PBEsol run on tetragonal cadmium oxide (I4/mcm, tetragonal), (101) face, film thickness 8.0 Å finished: electron affinity = 4.8 eV
r2SCAN run on orthorhombic In₃Ga₂PSb₄ (Imm2, orthorhombic), (100) face, film thickness 4.4 Å finished: electron affinity = 3.9 eV
HSE06 run on Mg3BN3 (P4/mmm), (110) surface, 8.7 Å film finished: electron affinity = 2.8 eV
LDA run on tetragonal CaMgP (I4/mmm, tetragonal), (100) face, film thickness 8.2 Å finished: electron affinity = 3.3 eV
HSE12 run on RbSnCl2I (P21/m), (001) surface, 8.2 Å film finished: electron affinity = 2.7 eV
SOGGA run on Li2BaSiTe4 (I-42m), (100) surface, 7.5 Å film finished: electron affinity = 3.8 eV
WC run on scheelite-type lutetium phosphate, (001) face, film thickness 5.5 Å finished: electron affinity = 2.3 eV
r2SCAN+D3(BJ)-ATM run on ilmenite-type zinc metastannate (R3̄, rhombohedral), (101̄1) face, film thickness 13.1 Å finished: electron affinity = 5.2 eV
HISS run on rhombohedral CdSn₃Se₄ (R3̄m, rhombohedral), (101̄0) face, film thickness 4.8 Å (remark: doubtful: the cells may differ in a second way, such as a distortion that only some of them made, so their differences needn't come from the stated change) finished: electron affinity = 3.9 eV
HSE06 run on orthorhombic red lead (Pbam, orthorhombic), (100) face, film thickness 10.2 Å finished: electron affinity = 4.3 eV
PBEsol run on orthorhombic Ag₂S₃ (Fdd2, orthorhombic), (100) face, film thickness 15.0 Å finished: electron affinity = 4.4 eV
vdW-DF-C09 run on orthorhombic CsK₂Cl₃ (Immm, orthorhombic), (010) face, film thickness 13.1 Å finished: electron affinity = 0.6 eV
HSE06 run on monoclinic silver antimony sulfide (P2/c, monoclinic), (001) face, film thickness 16.2 Å finished: electron affinity = 3.8 eV
HSE12s run on lutetium orthovanadate, film with its surfaces parallel to the (001) planes, thickness ≈ 8 Å, indices referred to the ordered cell finished: electron affinity = 4.5 eV
HISS run on tetragonal FrInO₂ (I4̄2d, tetragonal), (110) face, film thickness 15.7 Å finished: electron affinity = 2.3 eV
PBEsol run on monoclinic Cd₂ZnSeTe₂ (Cm, monoclinic), (010) face, film thickness 6.6 Å finished: electron affinity = 3.8 eV
HSE06 run on monoclinic Zn₃SSe₂ (Cc, monoclinic), (010) face, film thickness 5.9 Å finished: electron affinity = 3.3 eV
r2SCAN run on monoclinic MnZrS₃ (P2₁/m, monoclinic), (001) face, film thickness 14.4 Å finished: electron affinity = 5.2 eV
r2SCAN run on ScBiS2 (C2/c), (010) surface, 7.3 Å film finished: electron affinity = 4.0 eV
optB88-vdW run on hexagonal NaBC (P6₃/mmc, hexagonal), (112̄0) face, film thickness 7.0 Å finished: electron affinity = 1.7 eV
r2SCAN+D3(BJ) run on AlPSe3 (R3), sheet, 4 layers (remark: doubtful) finished: electron affinity = 3.8 eV
r2SCAN+D3(BJ) run on trigonal vanadium(III) chloride (P3̄1m, trigonal), ultrathin sheet, 2-layer slab finished: electron affinity = 6.1 eV
MS0 run on CeO2, (111) film, about 9 Å thick finished: electron affinity = 4.3 eV
HSE06 run on rhombohedral AlB₃As₄ (R3m, rhombohedral), (112̄0) face, film thickness 3.5 Å (remark: doubtful: this k-mesh is coarse for a metal) finished: electron affinity = 3.8 eV
HISS run on trigonal CsYMnBr₆ (P312, trigonal), (112̄0) face, film thickness 3.5 Å finished: electron affinity = 2.2 eV
HSE06@PBE run on mixed-valence perovskite CsAuBr₃, (100) face, film thickness 7.6 Å finished: electron affinity = 4.8 eV
PBEsol+U run on LiInI4O12, Sn substituting for I (site 2 of 2) in a sheet, 1 in 8 (remark: doubtful) finished: electron affinity = 6.2 eV
HSE12 run on KScSe₂, film with its surfaces parallel to the (112̄0) planes, thickness ≈ 14 Å, indices referred to the ordered cell finished: electron affinity = 2.4 eV
HISS run on tetragonal lithium oxide (P4₂/mnm, tetragonal), (101) face, film thickness 12.4 Å finished: electron affinity = 0.7 eV
r2SCAN+D3(BJ)-ATM run on monoclinic Sc₄GeO₈ (C2/m, monoclinic), (100) face, film thickness 5.0 Å finished: electron affinity = 3.1 eV
HSEsol run on rhombohedral In₂Al₃P₅ (R3m, rhombohedral), (112̄0) face, film thickness 8.0 Å finished: electron affinity = 4.0 eV
WC run on monoclinic scandium(III) sulfide (C2/c, monoclinic), (010) face, film thickness 5.4 Å finished: electron affinity = 3.8 eV